First-principles data

r2SCAN meta-GGA run on PPd3Pt5 (space group Cmcm, No. 63) finished: average interband ε_2 from 800 to 2500 nm = 72.0, average C_abs/V of a small sphere in water (λ = 700–1350 nm) = 3.1 μm² per μm³, average C_abs/V of a small sphere in water (λ = 400–700 nm) = 15.0 μm² per μm³
r2SCAN meta-GGA run on KCa7 (space group Fm-3m) finished: average interband ε_2 from 800 to 2500 nm = 13.1, average C_abs/V of a small sphere in water (λ = 700–1350 nm) = 6.0 μm² per μm³, average C_abs/V of a small sphere in water (λ = 400–700 nm) = 95.7 μm² per μm³
r2SCAN meta-GGA run on HfRh3 (space group Pm-3m, No. 221) finished: average interband ε_2 from 800 to 2500 nm = 41.7, average C_abs/V of a small sphere in water (λ = 700–1350 nm) = 3.4 μm² per μm³, average C_abs/V of a small sphere in water (λ = 400–700 nm) = 12.4 μm² per μm³
r2SCAN meta-GGA run on As2Na7Pd3 (space group P-3m1, No. 164) finished: average interband ε_2 from 800 to 2500 nm = 13.3, average C_abs/V of a small sphere in water (λ = 700–1350 nm) = 13.4 μm² per μm³, average C_abs/V of a small sphere in water (λ = 400–700 nm) = 39.2 μm² per μm³